SmCuAsO [P4/nmm] by HSE => density 7.45 g/cm³, energy above competing phases 43 meV/atom
Sr3LaO4 [C2/m] by r²SCAN => density 5.66 g/cm³, energy above competing phases 61 meV/atom, cohesive energy 5.53 eV/atom, states at Fermi level 0.21 per eV per atom
Na2AgSc3Se6 [P-31m] by r2SCAN+rVV10 => formation energy -1.6 eV/atom
Heusler Co2TiAl [Fm-3m], (331) surface by r²SCAN => work function 4.1 eV
TlTeS [P1] by a search for surface states (r2SCAN+rVV10) => calculated reach of empty surface states into the gap 0.00 eV, calculated reach of filled surface states into the gap 0.00 eV, calculated part of the gap that surface states fill 0.00 eV
NaNd(CO3)2 [Pmc21] by r²SCAN (remark: 4f moments left out) => net magnetic moment 0.0 μB/atom
Ga4Al2O9 [P-3c1] by r²SCAN => binding energy of a hydrogen-like donor 33.8 meV, orbital radius of a hydrogen-like donor 16.8 Å, static permittivity that screens a point charge 12.6
LiSc(CN2)2 [Pbcn], (0 1 0)-oriented surface by r2SCAN+rVV10 => surface energy 0.8 J/m2
CaBe8Cd7Sn16P32 [P-4], (1 1 3)-oriented surface by r²SCAN => surface energy 0.8 J/m2
MoPt2-type VNi2 by r²SCAN => shear modulus 95 GPa, Young's modulus 251 GPa
double perovskite Sr2CeIrO6 by r²SCAN => bulk modulus 151 GPa
face-centered cubic Zr by r²SCAN => elongation of the equilibrium shape 1, flatness of the equilibrium shape 1, mean surface energy of the equilibrium shape 1.63 J/m², formation energy of a 5 nm particle 0.361 eV per atom, sphericity of the equilibrium shape 0.98; vs experiment: Zr (α (hcp), P63/mmc): mean surface energy 1.9 J/m²
Rb2MgCl4 [I4/mmm] by r2SCAN+rVV10 => depth of the self-trapped hole's level 2.60 eV, hole self-trapping energy 0.91 eV, hole hopping barrier 0.226 eV
SmNiSi3 [Cmmm], (1 3 1)-oriented surface by r²SCAN (remark: on (131), next to Ni) => barrier to splitting adsorbed CH4 in r2SCAN 1.11 eV, barrier to splitting gaseous CH4 in r2SCAN 0.88 eV, transition-state energy for splitting CH4 in r2SCAN 0.88 eV
Ca27(SeO)(O2)26 [I4mm] by r²SCAN => volume 13 Å³/atom
Cu2ZnSiTe4 [I-4] by HSE => calculated least direct gap 1.47 eV, calculated band gap with spin-orbit coupling 1.04 eV; vs experiment: Cu2ZnSiTe4 (stannite, I-42m): band gap 1.47 eV (300 K, direct)